At the r²SCAN level, ReRh2Pt2 intermetallic [#139] shows an ε2^inter(0.5 eV) of 161, an ε2^inter(0.75 eV) of 106, an ε2^inter(1 eV) of 73, an ε2^inter(1.25 eV) of 50, an ε2^inter(1.5 eV) of 41 and an ε2^inter(2 eV) of 35.
At the r²SCAN level, calcium palladium platinum germanide (Ca2PdPt4Ge3) [#115] shows an ε2^inter(0.5 eV) of 89, an ε2^inter(0.75 eV) of 41, an ε2^inter(1 eV) of 32, an ε2^inter(1.25 eV) of 28, an ε2^inter(1.5 eV) of 22 and an ε2^inter(2 eV) of 16.